Q: What does RPBE give for tetragonal Li4MgBi3 [No. 139] (remark: doubtful)?
A: The DOS near EF (about ±0.4 eV) is 0.413 states/eV per atom.

Task: estimate the GFN1-xTB (tight binding) result for a neutral Si vacancy (site 3 of 4) in SnSi4CGe4 [Cm] (30-atom cell).
Answer: DOS near EF (about ±0.4 eV) 0.240 states/eV per atom

Task: estimate the GGA-PBE result for boron substituting for nitrogen (BN) in orthorhombic Hf4C3N [No. 65] (1/4 substitution).
Answer: DOS near EF (about ±0.4 eV) 0.148 states/eV per atom

Q: What does r²SCAN give for cubic lutetium dihydride?
A: The DOS near EF (about ±0.4 eV) is 0.182 states/eV per atom.

Q: What does GFN1-xTB (tight binding) give for selenium substituting for sulfur (SeS) (site 2 of 4) in hexagonal NbW2SnS8 [No. 187] (1/24 substitution) (remark: doubtful: it relaxed to a cell whose proportions differ from the given one's by over 8%)?
A: The DOS near EF (about ±0.4 eV) is 0.286 states/eV per atom.

Q: What does GGA-PBEsol give for a neutral B interstitial in L11 NiCu [R-3m] (32-atom cell)?
A: The DOS near EF (about ±0.4 eV) is 0.797 states/eV per atom, the spin polarisation near the Fermi level is -6.61 % and the maximum atom-resolved spin moment is 0.090 μB.

Task: estimate the rev-vdW-DF2 result for bismuth substituting for selenium (BiSe) (site 3 of 3) in trigonal ordered NbSe1.5Te0.5 [No. 156] (x_Bi = 16.7%) (remark: doubtful: the average over energy may be far from the value at the Fermi level itself, and can even change the other way).
Answer: DOS near EF (about ±0.4 eV) 0.723 states/eV per atom

Task: estimate the r²SCAN result for lead substituting for titanium (PbTi) in trigonal TiSi2TaC4 [No. 156] (1/4 substitution).
Answer: DOS near EF (about ±0.4 eV) 0.212 states/eV per atom

Q: What does LAK give for monoclinic TiMoWNiGe8 [No. 6]?
A: The DOS near EF (about ±0.4 eV) is 0.308 states/eV per atom.

Q: What does GGA-PBEsol give for a neutral vacant titanium site (VTi) in trigonal TiMoN [No. 156] (27 atoms per supercell)?
A: The DOS near EF (about ±0.4 eV) is 0.520 states/eV per atom.

Task: estimate the LDA result for indium on a lattice site (InAg) in hcp silver [No. 194] (x_In = 4.17%).
Answer: DOS near EF (about ±0.4 eV) 0.297 states/eV per atom

Q: What does GGA-PBEsol give for monoclinic Mn3CoB4 [No. 6]?
A: The DOS near EF (about ±0.4 eV) is 0.608 states/eV per atom, the spin polarisation near the Fermi level is -17.20 %, the maximum atom-resolved spin moment is 1.660 μB and the ΔH_mix relative to CoB (Pnma) and MnB (Pnma) is 32.15 meV atom⁻¹.

Q: What does GGA-PBE give for hexagonal Ta2NbN3 [No. 189]?
A: The DOS near EF (about ±0.4 eV) is 0.108 states/eV per atom.

Task: estimate the GGA-PBE result for trigonal SnSi4C3Ge2 [No. 156].
Answer: DOS near EF (about ±0.4 eV) 0.155 states/eV per atom

Task: estimate the r²SCAN result for hafnium substituting for zirconium (HfZr) in tetragonal ZrNbO4 [No. 115] (1/4 substitution) (remark: doubtful).
Answer: DOS near EF (about ±0.4 eV) 0.505 states/eV per atom

Task: estimate the GGA-PBE result for a neutral Sr vacancy in Sr2TiNbO6 [I4/m] (30-atom cell) (remark: doubtful: the average over energy may be far from the value at the Fermi level itself, and can even change the other way).
Answer: DOS near EF (about ±0.4 eV) 0.137 states/eV per atom

Q: What does r²SCAN give for carbon substituting for nitrogen (CN) (next to 2 Hf and 4 Ti) in triclinic HfTi5N6 [No. 2] (1/12 substitution)?
A: The DOS near EF (about ±0.4 eV) is 0.380 states/eV per atom.

Q: What does r²SCAN give for sulfur substituting for carbon (SC) in hexagonal Re2C [No. 194] (1/8 substitution)?
A: The DOS near EF (about ±0.4 eV) is 0.262 states/eV per atom.

Task: estimate the GGA-PBE result for iron substituting for cobalt (FeCo) in rhombohedral PtCoO2 [No. 166] ((0001) biaxial strain ε∥ = -2.25% (ordered-cell indexing), 25% Fe).
Answer: DOS near EF (about ±0.4 eV) 0.412 states/eV per atom, spin polarisation near the Fermi level -43.90 %, total magnetic moment per cell 0.608 μB and maximum atom-resolved spin moment 0.690 μB

Task: estimate the GGA-PBE result for indium substituting for silicon (InSi) (next to 4 Si) in hexagonal ordered Sn0.25Si0.75 [No. 187] (1/24 substitution) (remark: doubtful: the k-mesh, or the interpolation on it, may be too coarse).
Answer: DOS near EF (about ±0.4 eV) 0.107 states/eV per atom

Task: estimate the GGA-PBE result for fluorine substituting for oxygen (FO) in tetragonal ruthenium(IV) oxide [No. 136] (x_F = 12.5%).
Answer: DOS near EF (about ±0.4 eV) 0.568 states/eV per atom

Task: estimate the GGA-PBEsol result for the (100) face of orthorhombic PdNiGe2 [No. 31] (7.1 Å thick film).
Answer: DOS near EF (about ±0.4 eV) 0.495 states/eV per atom

Q: What does optB88-vdW give for platinum substituting for nickel (PtNi) (9-fold site) in hexagonal Ni2Al5 [No. 194] (1/8 substitution)?
A: The DOS near EF (about ±0.4 eV) is 0.329 states/eV per atom.

Task: estimate the revPBE result for a neutral Ti vacancy (next to 6 C) in Ti4C3N [R-3m] (32-atom cell).
Answer: DOS near EF (about ±0.4 eV) 0.272 states/eV per atom